DFT results

Within HSE06 on r²SCAN geometries, a Zn atom (bonded to 4 O; 3.79 Å from the defect) at interstitial H (charge -1; as a hydroxyl; nearest metals Ga at 2.5 Å, In at 2.6 Å, In at 2.7 Å, Zn at 2.8 Å and In at 2.8 Å) in non-crystalline In–Ga–Zn oxide with [In]:[Ga]:[Zn] = 3:1:1 (remark: such values missed their lab check; a learned potential made the glass; it may ionize in a larger cell; metals trap two of the electrons, and in HSE06 such forms are almost never as stable as charge +1) is found to have a QCC C_Q for Zn-67 of 31.1 MHz.
A Zn atom (bonded to 4 O; 3.71 Å from the defect) at an O vacancy holding one H (charge -1; as H on metal; the missing O was bonded to 1 In, 1 Ga and 1 Zn; nearest metals Ga at 1.5 Å, Zn at 1.9 Å, In at 2.0 Å, Zn at 3.4 Å and Zn at 3.7 Å) in non-crystalline In–Ga–Zn oxide with [In]:[Ga]:[Zn] = 2:1:2 was studied in r2SCAN (remark: such values missed their lab check; a learned potential made the glass; it may ionize in a larger cell; metals trap two of the electrons, and in HSE06 such forms are almost never as stable as charge +1), where its QCC C_Q for Zn-67 equals 22.1 MHz and its asymmetry ηQ of the quadrupole coupling tensor equals 0.54.
Within HSE06 on r²SCAN geometries, a Zn atom (neighbours O at 1.96, 2.00, 2.06 and 2.14 Å; H at 1.67 Å; nearest metal In at 3.00 Å; 1.67 Å from the defect) at interstitial H (charge -1; as H on metal; nearest metals Zn at 1.7 Å, In at 1.9 Å, In at 2.7 Å, In at 3.1 Å and In at 3.2 Å) in amorphous ternary oxide containing indium and zinc in a mole ratio of 2 to 1 (remark: such values missed their lab check; a learned potential made the glass; usually not the lowest form at this charge; the sign means little, as η is near 1) is found to have a QCC C_Q for Zn-67 of 9.8 MHz and an asymmetry ηQ of the quadrupole coupling tensor of 0.96.
A Zn atom (neighbours O at 1.94, 1.99, 2.02 and 2.08 Å; nearest metal Ga at 3.08 Å; 3.8 Å from the defect) at an O vacancy (charge +2; the missing O was bonded to 1 In, 2 Ga and 1 Zn; nearest metals In at 2.0 Å, Ga at 2.0 Å, Zn at 2.2 Å, Ga at 2.4 Å and Ga at 3.4 Å) in non-crystalline In–Ga–Zn oxide with [In]:[Ga]:[Zn] = 2:3:1 was studied in HSE06 on r²SCAN geometries (remark: such values missed their lab check; a learned potential made the glass; includes a lasting rearrangement of the glass), where its QCC C_Q for Zn-67 equals 22.5 MHz and its asymmetry ηQ of the quadrupole coupling tensor equals 0.63.
A Zn atom (neighbours O at 1.99, 2.00 and 2.01 Å; H at 1.61 Å; nearest metal Zn at 3.05 Å; 1.61 Å from the defect) at interstitial H (charge -1; as H on metal; nearest metals Zn at 1.6 Å, Zn at 1.8 Å, Zn at 2.5 Å, In at 2.9 Å and Zn at 3.3 Å) in amorphous ternary oxide containing indium and zinc in a mole ratio of 1 to 2 was studied in HSE06 on r²SCAN geometries (remark: such values missed their lab check; a learned potential made the glass; usually not the lowest form at this charge; the sign means little, as η is near 1), where its QCC C_Q for Zn-67 equals 10.4 MHz and its asymmetry ηQ of the quadrupole coupling tensor equals 0.96.
Within LAK on r²SCAN geometries, a Zn atom (bonded to 4 O; 3.00 Å from the defect) at an O vacancy (charge +2; the missing O was bonded to 4 Zn; nearest metals Zn at 2.1 Å, Zn at 2.4 Å, Zn at 2.6 Å, Zn at 3.0 Å and Ga at 3.2 Å) in amorphous Ga-Zn oxide (Ga:Zn = 1:5) (remark: such values missed their lab check; a learned potential made the glass; includes a lasting rearrangement of the glass; the sign means little, as η is near 1) is found to have a QCC C_Q for Zn-67 of 23.9 MHz.
Within HSE06 on r²SCAN geometries, a Zn atom (bonded to 4 O; 3.59 Å from the defect) at an O vacancy (charge +2; the missing O was bonded to 4 In; nearest metals In at 2.3 Å, In at 2.5 Å, In at 2.6 Å, Zn at 3.2 Å and In at 3.4 Å) in non-crystalline In–Ga–Zn oxide with [In]:[Ga]:[Zn] = 4:2:3 (remark: such values missed their lab check; a learned potential made the glass) is found to have a QCC C_Q for Zn-67 of -18.4 MHz.
A Zn atom (bonded to 4 O; 3.55 Å from the defect) at interstitial H (charge -1; as a hydroxyl; nearest metals Zn at 2.4 Å, Ga at 2.6 Å, Zn at 2.6 Å, Ga at 2.6 Å and Zn at 3.0 Å) in amorphous ternary oxide containing gallium and zinc in a mole ratio of 1 to 2 was studied in LAK on r²SCAN geometries (remark: such values missed their lab check; a learned potential made the glass; metals trap two of the electrons, and in HSE06 such forms are almost never as stable as charge +1; the sign means little, as η is near 1), where its QCC C_Q for Zn-67 equals 22.9 MHz.
A Zn atom (bonded to 5 O at 1.99 to 2.15 Å) in amorphous In-Zn oxide (In:Zn = 5:1) (defect-free, quenched sample 3) was studied in r²SCAN with semicore states (remark: such values missed their lab check; a learned potential made the glass), where its QCC C_Q for Zn-67 equals -11.1 MHz.
A Zn atom (bonded to 4 O; 3.82 Å from the defect) at an O vacancy with one H 2.2 Å away (charge -1; as H on metal; the missing O was bonded to 1 Ga and 3 Zn; the metals nearest to the vacant site are Zn at 1.5 Å, Zn at 1.9 Å, Zn at 2.1 Å, Ga at 2.3 Å and Ga at 3.4 Å) in amorphous ternary oxide containing gallium and zinc in a mole ratio of 1 to 1 was studied in HSE06 on r²SCAN geometries (remark: such values missed their lab check; a learned potential made the glass; the structure isn't a minimum in HSE06; metals trap two of the electrons), where its QCC C_Q for Zn-67 equals 31.2 MHz.
Within HSE06 on r²SCAN geometries, a Zn atom (bonded to 4 O; 3.70 Å from the defect) at an O vacancy holding two H (charge 0; as two H on metals; the missing O was bonded to 4 Zn; nearest metals Zn at 1.7 Å, Zn at 2.0 Å, Zn at 2.1 Å, Zn at 2.6 Å and In at 3.1 Å) in amorphous ternary oxide containing indium and zinc in a mole ratio of 1 to 5 (remark: such values missed their lab check; a learned potential made the glass) is found to have a QCC C_Q for Zn-67 of 16.5 MHz.
A Zn atom (bonded to 4 O; 2.40 Å from the defect) at interstitial H (charge +1; as a hydroxyl; nearest metals Zn at 2.4 Å, Zn at 2.4 Å, Zn at 2.7 Å, In at 2.8 Å and Ga at 2.9 Å) in amorphous InGaZnO4 with a low mass density of 5.24 g cm⁻³ was studied in r2SCAN (remark: such values missed their lab check; a learned potential made the glass; includes a lasting rearrangement of the glass; the sign means little, as η is near 1), where its QCC C_Q for Zn-67 equals 26.0 MHz and its asymmetry ηQ of the quadrupole coupling tensor equals 0.90.
A Zn atom (with a share of the trapped electrons; neighbours O at 1.93, 1.98 and 2.05 Å; nearest metal In at 2.56 Å; 2.19 Å from the defect) at an O vacancy holding one H (charge -1; as H on metal; the missing O was bonded to 2 In, 1 Ga and 1 Zn; nearest metals Ga at 2.1 Å, In at 2.2 Å, Zn at 2.2 Å, In at 2.4 Å and Zn at 3.2 Å) in amorphous In-Ga-Zn oxide (In:Ga:Zn = 1:3:2) was studied in r2SCAN (remark: such values missed their lab check; a learned potential made the glass; it may ionize in a larger cell; metals trap two of the electrons, and in HSE06 such forms are almost never as stable as charge +1), where its QCC C_Q for Zn-67 equals 15.3 MHz and its asymmetry ηQ of the quadrupole coupling tensor equals 0.44.
Within HSE06 on r²SCAN geometries, a Zn atom (bonded to 5 O; 3.84 Å from the defect) at an O vacancy with one H 2.3 Å away (charge -1; as H on metal; the missing O was bonded to 1 Ga and 3 Zn; the metals nearest to the vacant site are Ga at 1.5 Å, Zn at 1.7 Å, Zn at 1.7 Å, Zn at 2.6 Å and In at 3.4 Å) in non-crystalline In–Ga–Zn oxide with [In]:[Ga]:[Zn] = 1:3:6 (remark: such values missed their lab check; a learned potential made the glass; metals trap two of the electrons, and in HSE06 such forms are almost never as stable as charge +1) is found to have a QCC C_Q for Zn-67 of -7.4 MHz.
Within r2SCAN, a Zn atom (bonded to 4 O; 3.86 Å from the defect) at an O vacancy holding one H (charge +1; as H on metal; the missing O was bonded to 3 In and 1 Zn; nearest metals In at 2.0 Å, In at 2.1 Å, Zn at 2.5 Å, In at 2.6 Å and Zn at 3.2 Å) in non-crystalline In–Ga–Zn oxide with [In]:[Ga]:[Zn] = 2:1:3 (remark: such values missed their lab check; a learned potential made the glass) is found to have a QCC C_Q for Zn-67 of 22.3 MHz and an asymmetry ηQ of the quadrupole coupling tensor of 0.37.
A Zn atom (bonded to 4 O; 3.59 Å from the defect) at an O vacancy with one H 4.4 Å away (charge -1; as H on metal; the missing O was bonded to 3 In; the metals nearest to the vacant site are In at 1.5 Å, In at 2.2 Å, Ga at 2.5 Å, In at 2.7 Å and In at 3.5 Å) in amorphous In-Ga-Zn oxide (In:Ga:Zn = 3:1:2) was studied in LAK on r²SCAN geometries (remark: such values missed their lab check; a learned potential made the glass; it may ionize in a larger cell; metals trap two of the electrons, and in HSE06 such forms are almost never as stable as charge +1; includes a lasting rearrangement of the glass), where its QCC C_Q for Zn-67 equals 15.3 MHz.
A Zn atom (bonded to 4 O at 1.93 to 1.98 Å) (the lower in coupling of 2 such) in non-crystalline In–Ga–Zn oxide with [In]:[Ga]:[Zn] = 1:2:1 (undefected host, quenched structure no. 7) was studied in LAK on r²SCAN geometries (remark: such values missed their lab check; a learned potential made the glass), where its QCC C_Q for Zn-67 equals -15.4 MHz.
A Zn atom (bonded to 4 O; 2.26 Å from the defect) at interstitial H (charge -1; as a hydroxyl; nearest metals Ga at 2.2 Å, Zn at 2.3 Å, In at 2.4 Å, In at 3.0 Å and In at 3.0 Å) in amorphous In-Ga-Zn oxide (In:Ga:Zn = 2:1:1) was studied in r2SCAN (remark: such values missed their lab check; a learned potential made the glass; it may ionize in a larger cell; metals trap two of the electrons, and in HSE06 such forms are almost never as stable as charge +1), where its QCC C_Q for Zn-67 equals 17.2 MHz and its asymmetry ηQ of the quadrupole coupling tensor equals 0.57.
A Zn atom (bonded to 4 O at 1.96 to 2.06 Å) in amorphous ternary oxide containing gallium and zinc in a mole ratio of 2 to 1 (undefected host, quenched structure no. 7) was studied in r²SCAN with semicore states (remark: such values missed their lab check; a learned potential made the glass), where its QCC C_Q for Zn-67 equals 13.7 MHz.
Within r2SCAN, a Zn atom (bonded to 5 O; 3.83 Å from the defect) at interstitial H (charge -1; as H on metal; nearest metals Ga at 1.6 Å, Zn at 1.8 Å, Ga at 2.8 Å, Ga at 2.9 Å and In at 3.1 Å) in non-crystalline In–Ga–Zn oxide with [In]:[Ga]:[Zn] = 1:4:1 (remark: such values missed their lab check; a learned potential made the glass; usually not the lowest form at this charge; includes a lasting rearrangement of the glass) is found to have a QCC C_Q for Zn-67 of 18.7 MHz and an asymmetry ηQ of the quadrupole coupling tensor of 0.11.
Within HSE06 on r²SCAN geometries, a Zn atom (bonded to 5 O and 1 H; to 5 O without the defect; 2.07 Å from the defect) at an O vacancy holding one H (charge -1; as H on metal; the missing O was bonded to 1 In and 3 Zn; nearest metals Zn at 1.3 Å, In at 2.0 Å, Zn at 2.1 Å, Zn at 2.3 Å and Zn at 3.1 Å) in amorphous ternary oxide containing indium and zinc in a mole ratio of 1 to 3 (remark: such values missed their lab check; a learned potential made the glass; it may ionize in a larger cell; metals trap two of the electrons, and in HSE06 such forms are almost never as stable as charge +1) is found to have a QCC C_Q for Zn-67 of 15.7 MHz.
A Zn atom (bonded to 4 O; 3.10 Å from the defect) at interstitial H (charge +1; as a hydroxyl; nearest metals In at 2.6 Å, In at 2.6 Å, In at 2.8 Å, Zn at 2.9 Å and Zn at 3.1 Å) in amorphous ternary oxide containing indium and zinc in a mole ratio of 1 to 1 was studied in LAK on r²SCAN geometries (remark: such values missed their lab check; a learned potential made the glass), where its QCC C_Q for Zn-67 equals -28.2 MHz.
Within HSE06 on r²SCAN geometries, a Zn atom (bonded to 5 O; to 4 O without the defect; 3.51 Å from the defect) at an O vacancy holding one H (charge -1; as H on metal; the missing O was bonded to 2 In and 1 Ga; nearest metals In at 1.6 Å, In at 2.1 Å, Ga at 2.4 Å, Zn at 3.6 Å and In at 3.9 Å) in non-crystalline In–Ga–Zn oxide with [In]:[Ga]:[Zn] = 10:1:1 (remark: such values missed their lab check; a learned potential made the glass; it may ionize in a larger cell; metals trap two of the electrons, and in HSE06 such forms are almost never as stable as charge +1) is found to have a QCC C_Q for Zn-67 of 16.9 MHz.
Within LAK on r²SCAN geometries, a Zn atom (bonded to 5 O; 3.99 Å from the defect) at an O vacancy (charge +2; the missing O was bonded to 4 Zn; nearest metals Zn at 2.0 Å, Zn at 2.1 Å, Zn at 2.1 Å, Zn at 2.3 Å and Ga at 3.3 Å) in amorphous In-Ga-Zn oxide (In:Ga:Zn = 5:1:6) (remark: such values missed their lab check; a learned potential made the glass; the sign means little, as η is near 1) is found to have a QCC C_Q for Zn-67 of -20.5 MHz.